1. KLiGeF6 in P63mc: HSEsol volume 14 Å³ per atom